Simulation summary

Within r2SCAN+rVV10, W(CO)6 on an unsupported h-BN monolayer (adsorbed without dissociation, 0.74/nm²) is found to have a net Bader charge of the adsorbate of -0.02 e and a VL shift upon adsorption of 0.00 eV.

Within r2SCAN-D4//ωB97X-D3(BJ), gaseous IrI3 (name: iridium triiodide) (remark: a ground state's spin is unsure) is found to have a singlet–triplet electronic energy gap (ET − ES) of -0.19 eV and an electronic energy of the quintet relative to the singlet of -0.07 eV.